Computed values

r²SCAN+rVV10 gives Cs3InBi2 in Ibam an electron density-of-states effective mass of 0.14 m0, a conduction band effective density of states Nc at room temperature of 1.3e+18 cm⁻³, an energy difference between the first and second conduction bands of 0.80 eV, a mh of 1.5 m0, an effective hole mass for density of states calculations of 2.4 m0 and an effective DOS Nv (T = 300 K) of 9.3e+19 cm⁻³.
r²SCAN+U predicts that U2Np3O10 in P-1 has an electron density-of-states effective mass of 5.1 m0, a conduction band effective density of states Nc at room temperature of 2.9e+20 cm⁻³, an energy separation to the next conduction band of the same spin of 0.00 eV, a separation between the spin-up and spin-down conduction band minima of 0.85 eV, a mh of 10 m0 and an effective hole mass for density of states calculations of 4.6 m0.
r²SCAN+rVV10 gives KAgTeCl6 in P312 an electron density-of-states effective mass of 3.5 m0, a conduction band effective density of states Nc at room temperature of 1.7e+20 cm⁻³, an energy difference between the first and second conduction bands of 0.10 eV, a mh of 8.0 m0, an effective hole mass for density of states calculations of 11 m0 and an effective DOS Nv (T = 300 K) of 9.2e+20 cm⁻³.
r²SCAN+rVV10 predicts that Na6Ge2Se7 in C2/c has an electron density-of-states effective mass of 0.37 m0, a conduction band effective density of states Nc at room temperature of 5.6e+18 cm⁻³, an energy difference between the first and second conduction bands of 0.31 eV, a mh of 2.7 m0, an effective hole mass for density of states calculations of 4.9 m0 and an effective DOS Nv (T = 300 K) of 2.8e+20 cm⁻³.
DFT (r2SCAN) predicts that Hg2CdF6 in P42/mnm has an electron density-of-states effective mass of 0.40 m0, a conduction band effective density of states Nc at room temperature of 6.4e+18 cm⁻³, an energy difference between the first and second conduction bands of 1.51 eV, a mh of 2.4 m0, an effective hole mass for density of states calculations of 2.3 m0 and an effective DOS Nv (T = 300 K) of 8.9e+19 cm⁻³.
DFT (r2SCAN) predicts that TlSe-type KInS2 has an electron density-of-states effective mass of 0.33 m0, a conduction band effective density of states Nc at room temperature of 4.7e+18 cm⁻³, an energy difference between the first and second conduction bands of 1.40 eV, a mh of 1.2 m0, an effective hole mass for density of states calculations of 3.7 m0 and an effective DOS Nv (T = 300 K) of 1.8e+20 cm⁻³.
r²SCAN+U predicts that Sr2Co(OH)6 in P21/c has an electron density-of-states effective mass of 17 m0, a conduction band effective density of states Nc at room temperature of 1.8e+21 cm⁻³, an energy separation to the next conduction band of the same spin of 0.20 eV, a mh of 10 m0, an effective hole mass for density of states calculations of 10 m0 and an effective DOS Nv (T = 300 K) of 8.1e+20 cm⁻³.
DFT (r2SCAN) predicts that PtCrPaO6 in P-31c has an electron density-of-states effective mass of 6.2 m0, a conduction band effective density of states Nc at room temperature of 3.9e+20 cm⁻³, an energy separation to the next conduction band of the same spin of 0.11 eV, a mh of 16 m0, an effective hole mass for density of states calculations of 19 m0 and an effective DOS Nv (T = 300 K) of 2.1e+21 cm⁻³.
DFT (r2SCAN) predicts that CsRbPuO3 in C2/c has an electron density-of-states effective mass of 8.2 m0, a conduction band effective density of states Nc at room temperature of 5.9e+20 cm⁻³, an energy separation to the next conduction band of the same spin of 0.14 eV, a separation between the spin-up and spin-down conduction band minima of 0.46 eV, a mh of 20 m0 and an effective hole mass for density of states calculations of 12 m0.
r²SCAN+rVV10 predicts that Cs2PtCl4F2 in I4/mmm has an electron density-of-states effective mass of 2.4 m0, a conduction band effective density of states Nc at room temperature of 9.4e+19 cm⁻³, an energy difference between the first and second conduction bands of 0.90 eV, a mh of 3.0 m0, an effective hole mass for density of states calculations of 5.9 m0 and an effective DOS Nv (T = 300 K) of 3.6e+20 cm⁻³.
DFT (r2SCAN) gives Ce2PuN4 in Pbam an electron density-of-states effective mass of 4.0 m0, a conduction band effective density of states Nc at room temperature of 2e+20 cm⁻³, an energy separation to the next conduction band of the same spin of 0.00 eV, a separation between the spin-up and spin-down conduction band minima of 0.13 eV, a mh of 2.4 m0 and an effective hole mass for density of states calculations of 5.3 m0.
DFT (r2SCAN) predicts that PtRhSnO6 in P42nm has an electron density-of-states effective mass of 13 m0, a conduction band effective density of states Nc at room temperature of 1.2e+21 cm⁻³, an energy separation to the next conduction band of the same spin of 0.00 eV, a mh of 6.7 m0, an effective hole mass for density of states calculations of 11 m0 and an effective DOS Nv (T = 300 K) of 9.2e+20 cm⁻³.